Compound	Space group	Functional	Magnetic moment per atom [μB per atom]
BaZnSn	P6̄m2	r2SCAN	0.00
YZnTl	P6₃mc	PBE	0.00
ilmenite-type CuVO₃	R3̄	r2SCAN+rVV10	0.00
CaPbF₆	Cmcm	HSE06	0.00
K2Ba3Se6	Pmm2	r2SCAN+rVV10	0.00
Cs₂NaSb	P6₃/mmc	r2SCANh	0.00
ordered Ba₁.₅Sr₀.₅TiReO₆	P6₃/mmc	r2SCAN	0.00
Cs₂PdTeO₅	Pm	PBE	0.00
CoFeF₆	R3̄	HSE06	0.12
ordered CsAuSe₀.₅S₀.₅	Amm2	r2SCAN	0.00
Zr₃Fe₂Ge₃	Cmcm	r2SCAN	0.54
Cs₂MnPdCl₆	I4/mmm	r2SCAN+U+rVV10	0.00